Calculated properties

formula & symmetry & system & theory & remark & mean electron mass [electron masses] \\
\hline
Ti$_{2}$ZrAl$_{4}$O$_{12}$ & R$\bar{3}$ & +3% uniaxial deformation along [11$\bar{2}$0], cell otherwise fixed & DFT-PBEsol & doubtful & 2.47 \\
C$_{32}$H$_{30}$O$_{8}$S$_{2}$ & P$\bar{1}$ & pressure: 1.5 GPa & HSE06+D3(BJ) & doubtful: the result may have an error that comes from the set-up or the analysis & 3.79 \\
ZnBeSiGeAs$_{4}$ & C2 & ordered, space group C2 & DFT-r2SCAN & - & 0.37 \\
AlGaSe$_{3}$ & Cmc2$_{1}$ & (010) in-plane biaxial strain of +2.4% & r2SCAN+D3(BJ) & doubtful & 0.16 \\
C12H10Cl2HgN2O4 & P-1 & - & vdW-DF-cx & - & 5.46 \\
C$_{3}$H$_{6}$N$_{10}$O$_{3}$ & P1 & pressure: 8 GPa & r2SCAN+rVV10 & doubtful & 4.39 \\
Ga2Al2B3N7 & Imm2 & - & TASK & - & 0.57 \\
CdGeO$_{3}$ & R$\bar{3}$c & - & DFT-r2SCAN & - & 0.21 \\
C$_{10}$H$_{10}$Cl$_{2}$HgN$_{6}$O$_{2}$ & P$\bar{1}$ & pressure: 6 GPa & vdW-DF-cx & - & 4.02 \\
AuNa$_{2}$K$_{3}$O$_{2}$Te & P$\bar{4}$m2 & (001) in-plane biaxial strain of -1% & HLE17 & - & 0.67 \\
SiH$_{3}$F & P2$_{1}$/c & +1.5% [001]/[010] shear strain & r2SCAN+D4 & - & 0.90 \\
ferroelectric TaLiO$_{3}$ & R3c & +3.38% [0001]/[11$\bar{2}$0] shear strain & DFT-PBEsol & - & 0.85 \\
CIN & R3m & - & r2SCAN+D3(BJ)-ATM+SOC & doubtful & 0.93 \\
ZnCd$_{2}$SSe$_{2}$ & Cmc2$_{1}$ & -2.4% strain applied along the [100] axis & vdW-DF-cx & - & 0.10 \\
Cs2CdSbH & P21/m & on the lattice of Cs2CdAsH & DFT-r2SCAN & doubtful & 0.57 \\
Hf$_{3}$SnPb$_{2}$O$_{9}$ & P4/mmm & - & DFT (LDA) & doubtful & 0.26 \\